DFT results

| Compound | Case | Theory | Closest C(ads)–Mo(surf) contact [Å] | Closest H(ads)–Mo(surf) contact [Å] | Longest C-H bond length in the adsorbate [Å] |
|---|---|---|---|---|---|
| CH2* on Mo(110) with C5H5 preadsorbed at 2.3 nm⁻² | 1.75 nm² surface supercell | rev-vdW-DF2 | 2.18 | 1.98 | 1.17 |